Computed values

Within r²SCAN-D4//ωB97X-D3(BJ), the gas-phase dissociative ionization e⁻ + Si(OtBu)2 → Si(OtBu) + OtBu⁺ (rearranged) + 2 e⁻ (remark: not checked against measurements) is found to have a thermodynamic energy threshold E<sub>thr</sub> at 0 K of 10.48 eV. Within PBE0-D3(BJ)//ωB97X-D3(BJ), BiCl(g) + e⁻ → Bi⁻(g) + Cl(g) (remark: not checked against measurements) is found to have a thermodynamic energy threshold E<sub>thr</sub> at 0 K of 2.03 eV. the gas-phase electron-impact dissociative ionization Bi(SH)<sub>3</sub> + e⁻ → SH⁺ + Bi(SH)<sub>2</sub> + 2e⁻ was studied in CCSD(T)//ωB97X-D3(BJ) (remark: not checked against measurements), where its thermodynamic energy threshold E<sub>thr</sub> at 0 K equals 12.62 eV. Within r²SCAN-D4//ωB97X-D3(BJ), the gas-phase dissociative electron attachment e⁻ + Li(Me-amd) → Li + Me-amd⁻ (Me-amd: N,N'-dimethylacetamidinato) (remark: not checked against measurements) is found to have a thermodynamic energy threshold E<sub>thr</sub> at 0 K of 1.96 eV. the gas-phase dissociative electron attachment e⁻ + GaH2Cl → GaHCl⁻ + H was studied in CCSD(T)//ωB97X-D3(BJ) (remark: not checked against measurements), where its thermodynamic energy threshold E<sub>thr</sub> at 0 K equals 1.37 eV. the gas-phase dissociative ionization e⁻ + WCp(NO) → W(NO) + Cp⁺ + 2 e⁻ was studied in ωB97M-V//ωB97X-D3(BJ) (remark: not checked against measurements; a ground state's spin is unsure; spin-contaminated), where its thermodynamic energy threshold E<sub>thr</sub> at 0 K equals 12.67 eV. Within CCSD(T)//ωB97X-D3(BJ), the process e⁻ + RuH(CO)<sub>3</sub> → RuH(CO)<sub>2</sub>⁻ + CO (DEA, gas phase) (remark: not checked against measurements) is found to have a thermodynamic energy threshold E<sub>thr</sub> at 0 K of -0.42 eV. the gas-phase ion-pair formation e⁻ + NiH(acac) → Ni(acac)⁺ + H⁻ + e⁻ (acac: acetylacetonato) was studied in ωB97M-V//ωB97X-D3(BJ) (remark: not checked against measurements), where its thermodynamic energy threshold E<sub>thr</sub> at 0 K equals 8.85 eV. the gas-phase dissociative electron attachment e⁻ + SiH3Me → SiH3⁻ + CH3 was studied in ωB97M-V//ωB97X-D3(BJ) (remark: not checked against measurements), where its thermodynamic energy threshold E<sub>thr</sub> at 0 K equals 2.37 eV. the gas-phase ion-pair formation e⁻ + AlF3(thf) → AlF2(thf)⁺ + F⁻ + e⁻ (thf: tetrahydrofuran) was studied in ωB97M-V//ωB97X-D3(BJ) (remark: not checked against measurements), where its thermodynamic energy threshold E<sub>thr</sub> at 0 K equals 9.51 eV. the gas-phase dissociative electron attachment e⁻ + MoMeF3 → MoF3 + CH3⁻ was studied in PBE0-D3(BJ)//ωB97X-D3(BJ) (remark: not checked against measurements), where its thermodynamic energy threshold E<sub>thr</sub> at 0 K equals 2.33 eV. Within ωB97M-V//ωB97X-D3(BJ), the gas-phase dissociative ionization e⁻ + SiCl3(NHMe) → SiCl3 + NHMe⁺ (rearranged) + 2 e⁻ (remark: not checked against measurements) is found to have a thermodynamic energy threshold E<sub>thr</sub> at 0 K of 10.44 eV. Within B2GP-PLYP-D3(BJ)//ωB97X-D3(BJ), the gas-phase ion-pair formation e⁻ + GaHMe2 → GaMe2⁺ + H⁻ + e⁻ (remark: not checked against measurements) is found to have a thermodynamic energy threshold E<sub>thr</sub> at 0 K of 8.72 eV. the ionizing electron–AlCl3(NH3) collision in the gas phase that yields the AlCl3 cation, a neutral NH3 fragment and 2 free electrons was studied in ωB97M-V//ωB97X-D3(BJ) (remark: not checked against measurements), where its thermodynamic energy threshold E<sub>thr</sub> at 0 K equals 12.95 eV. the reaction TiCl(NH<sub>2</sub>)(g) + e⁻ → Ti(NH<sub>2</sub>)(g) + Cl⁻(g) was studied in CCSD(T)//ωB97X-D3(BJ) (remark: not checked against measurements), where its thermodynamic energy threshold E<sub>thr</sub> at 0 K equals 1.65 eV. Within ωB97M-V//ωB97X-D3(BJ), the gas-phase dissociative ionization e⁻ + GeMeF2 → GeMeF + F⁺ + 2 e⁻ (remark: not checked against measurements) is found to have a thermodynamic energy threshold E<sub>thr</sub> at 0 K of 21.23 eV. the process e⁻ + GeCl<sub>2</sub>(NH<sub>2</sub>)<sub>2</sub> → GeCl<sub>2</sub>(NH<sub>2</sub>)⁻ + NH<sub>2</sub> (DEA, gas phase) was studied in r²SCAN-D4//ωB97X-D3(BJ) (remark: not checked against measurements), where its thermodynamic energy threshold E<sub>thr</sub> at 0 K equals 0.39 eV. the reaction SeOF<sub>4</sub>(g) + e⁻ → SeF<sub>4</sub>(g) + O⁻(g) was studied in PBE0-D3(BJ)//ωB97X-D3(BJ) (remark: not checked against measurements), where its thermodynamic energy threshold E<sub>thr</sub> at 0 K equals 0.42 eV. the formation of the WBr5⁺/Br⁻ ion pair in electron collisions with free WBr6 molecules was studied in B2GP-PLYP-D3(BJ)//ωB97X-D3(BJ) (remark: not checked against measurements), where its thermodynamic energy threshold E<sub>thr</sub> at 0 K equals 6.45 eV. the reaction CCl<sub>3</sub>O(g) + e⁻ → CCl<sub>3</sub>(g) + O⁻(g) (parent molecule: trichloromethoxy radical) was studied in r²SCAN-D4//ωB97X-D3(BJ) (remark: not checked against measurements), where its thermodynamic energy threshold E<sub>thr</sub> at 0 K equals 2.28 eV. the gas-phase electron-impact dissociative ionization HfClBr<sub>2</sub> + e⁻ → Br⁺ + HfClBr + 2e⁻ was studied in CCSD(T)//ωB97X-D3(BJ) (remark: not checked against measurements), where its thermodynamic energy threshold E<sub>thr</sub> at 0 K equals 16.09 eV. Within PBE0-D3(BJ)//ωB97X-D3(BJ), the gas-phase ion-pair formation e⁻ + AuMe(PH3) → AuMe⁻ + PH3⁺ + e⁻ (remark: not checked against measurements) is found to have a thermodynamic energy threshold E<sub>thr</sub> at 0 K of 10.61 eV. the reaction NHF(g) + e⁻ → NF(g) + H⁻(g) was studied in r²SCAN-D4//ωB97X-D3(BJ) (remark: not checked against measurements), where its thermodynamic energy threshold E<sub>thr</sub> at 0 K equals 2.38 eV. Within PBE0-D3(BJ)//ωB97X-D3(BJ), the breakup of a free W(OH) molecule into atomic tungsten and OH⁻ on electron capture (remark: not checked against measurements; includes a large, rough spin-orbit shift; a ground state's spin is unsure) is found to have a thermodynamic energy threshold E<sub>thr</sub> at 0 K of 2.50 eV. Within CCSD(T)//ωB97X-D3(BJ), the gas-phase dissociative electron attachment e⁻ + SnMeCl3 → SnCl3⁻ + CH3 (remark: not checked against measurements) is found to have a thermodynamic energy threshold E<sub>thr</sub> at 0 K of -1.17 eV. Within PBE0-D3(BJ)//ωB97X-D3(BJ), the gas-phase dissociative electron attachment e⁻ + AlMe2(OtBu) → AlMe2 + OtBu⁻ (remark: not checked against measurements) is found to have a thermodynamic energy threshold E<sub>thr</sub> at 0 K of 3.15 eV. RhOCl⁻ formation by electron attachment to gas-phase RhOCl<sub>2</sub> with loss of a neutral chlorine atom was studied in PBE0-D3(BJ)//ωB97X-D3(BJ) (remark: not checked against measurements), where its thermodynamic energy threshold E<sub>thr</sub> at 0 K equals -0.04 eV. the reaction SbOCl(g) + e⁻ → SbO(g) + Cl⁻(g) was studied in PBE0-D3(BJ)//ωB97X-D3(BJ) (remark: not checked against measurements), where its thermodynamic energy threshold E<sub>thr</sub> at 0 K equals -0.08 eV. the gas-phase ion-pair formation e⁻ + In(OEt) → In⁺ + OEt⁻ + e⁻ was studied in ωB97M-V//ωB97X-D3(BJ) (remark: not checked against measurements), where its thermodynamic energy threshold E<sub>thr</sub> at 0 K equals 7.54 eV. Within ωB97M-V//ωB97X-D3(BJ), the gas-phase dissociative ionization e⁻ + SnCl2 → SnCl + Cl⁺ + 2 e⁻ (remark: not checked against measurements) is found to have a thermodynamic energy threshold E<sub>thr</sub> at 0 K of 16.90 eV. Within B2GP-PLYP-D3(BJ)//ωB97X-D3(BJ), the gas-phase dissociative ionization e⁻ + Zr(NH2)(NMe2) → Zr(NH2) + NMe2⁺ + 2 e⁻ (remark: not checked against measurements; a ground state's spin is unsure; spin-contaminated; the ion is taken intact, though it has a lower isomer) is found to have a thermodynamic energy threshold E<sub>thr</sub> at 0 K of 12.67 eV. Within ωB97M-V//ωB97X-D3(BJ), the gas-phase ion-pair formation e⁻ + LaCl2(NMe2) → LaCl2⁺ + NMe2⁻ + e⁻ (remark: not checked against measurements) is found to have a thermodynamic energy threshold E<sub>thr</sub> at 0 K of 9.17 eV.